Computed values

At the r2SCAN+rVV10 level, TiO2 (anatase, 12 f.u.) with 2 of the Ti sites occupied by In and 1 of the O sites vacant (lowest arrangement found, stress-free, space group P1) (remark: not checked against measurements) shows a share of O in the valence band edge of 0.96, a share of Ti in the conduction band edge of 0.93 and a share of O in the conduction band edge of 0.07. At the r2SCAN+rVV10 level, SrHfO3 with the perovskite structure ((111) film at 0% biaxial strain, space group Pnma) (remark: not checked against measurements) shows a share of O in the valence band edge of 0.93, a share of Hf in the conduction band edge of 0.83, a share of Sr in the conduction band edge of 0.11 and a share of O in the conduction band edge of 0.06. According to r2SCAN+rVV10, rutile TiO2–SiO2 with (101) superlattice ordering (1 and 1 cation planes in turn, stress-free, space group P21) (remark: not checked against measurements) has a share of O in the valence band edge of 0.99, a share of Ti in the conduction band edge of 0.86 and a share of O in the conduction band edge of 0.10. According to r2SCAN+rVV10, rutile TiO2–HfO2 with (001) superlattice ordering (1 and 1 cation planes in turn, stress-free, space group Cmm2) (remark: not checked against measurements) has a share of O in the valence band edge of 0.99, a share of Ti in the conduction band edge of 0.81, a share of Hf in the conduction band edge of 0.11 and a share of O in the conduction band edge of 0.08. At the r2SCAN+rVV10 level, Si-alloyed SrHfO3 perovskite with 1 Si on the Hf sublattice per 8 formula units (stress-free, space group R-3) (remark: not checked against measurements) shows a share of O in the valence band edge of 0.97, a share of Hf in the conduction band edge of 0.79, a share of Sr in the conduction band edge of 0.14 and a share of O in the conduction band edge of 0.07. At the r2SCAN+rVV10 level, TiO2 (anatase, 8 f.u.) with 2 of the Ti sites occupied by Al and 1 of the O sites vacant (lowest arrangement found, (001) film at 0% biaxial strain, space group P-1) (remark: not checked against measurements; the anatase cell is partly reconstructed) shows a share of O in the valence band edge of 0.95 and a share of Ti in the conduction band edge of 0.97. At the r2SCAN+rVV10 level, BaTiO3 with the perovskite structure (stress-free, space group R3m) (remark: not checked against measurements) shows a share of O in the valence band edge of 0.99, a share of Ti in the conduction band edge of 0.89 and a share of O in the conduction band edge of 0.09. According to r2SCAN+rVV10, rocksalt MgO ((111) film at 0% biaxial strain, space group Fm-3m) (remark: not checked against measurements) has a share of O in the valence band edge of 0.98, a share of O in the conduction band edge of 0.51 and a share of Mg in the conduction band edge of 0.49. At the r2SCAN+rVV10 level, perovskite SrTiO3 with 1 Bi for Sr and 1 Li for Sr in 4 formula units (lowest arrangement found, stress-free, space group Pm) (remark: not checked against measurements) shows a share of O in the valence band edge of 0.91, a share of Bi in the valence band edge of 0.06 and a share of Ti in the conduction band edge of 0.94. According to r2SCAN+rVV10, perovskite (SrTiO3)_4 containing 1 Sr-site La and 1 Ti-site Al (lowest arrangement found, (111) film clamped to the lattice of SrRuO3, space group P1) (remark: not checked against measurements; for one orientation of the dopants) has a share of O in the valence band edge of 0.97 and a share of Ti in the conduction band edge of 0.95. According to r2SCAN+rVV10, a coherent, periodic (111) multilayer of perovskite-phase SrTiO3 and SrHfO3 (1 and 1 cation planes in turn, stress-free, space group P21/c) (remark: not checked against measurements) has a share of O in the valence band edge of 0.96, a share of Ti in the conduction band edge of 0.75, a share of Hf in the conduction band edge of 0.16 and a share of O in the conduction band edge of 0.05. At the r2SCAN+rVV10 level, TiO2 (anatase) ((001) film at +3% biaxial strain, space group P41212) (remark: not checked against measurements) shows a share of O in the valence band edge of 0.97, a share of Ti in the conduction band edge of 0.95 and a share of O in the conduction band edge of 0.05. At the r2SCAN+rVV10 level, Ruddlesden-Popper Sr4Ti3O10 ((001) film clamped to the lattice of SrRuO3, space group I4/mmm) (remark: not checked against measurements) shows a share of O in the valence band edge of 0.98 and a share of Ti in the conduction band edge of 0.95. At the r2SCAN+rVV10 level, rutile-phase TiO2 containing 2 Lu in place of Ti and 1 vacant O site per 12 formula units (lowest arrangement found, stress-free, space group Pm) (remark: not checked against measurements; the rutile cell can't hold a distortion that may lower it; 4f levels left out) shows a share of O in the valence band edge of 0.98, a share of Ti in the conduction band edge of 0.89 and a share of O in the conduction band edge of 0.09. According to r2SCAN+rVV10, anatase TiO2 with 1 Al for Ti and 1 Cl for O in 16 formula units (lowest arrangement found, stress-free, space group P1) (remark: not checked against measurements) has a share of O in the valence band edge of 0.97 and a share of Ti in the conduction band edge of 0.97. At the r2SCAN+rVV10 level, anatase TiO2:Sn (1 Sn_Ti per 8 f.u.) ((001) film at +2% biaxial strain, space group P2) (remark: not checked against measurements) shows a share of O in the valence band edge of 0.97 and a share of Ti in the conduction band edge of 0.98.